DFT results

Compound	Space group	Method	ρλ along the worst axis [×10⁻¹⁶ Ω m²]
Pd2Au3In	No. 70	DFT (r2SCAN)	13.2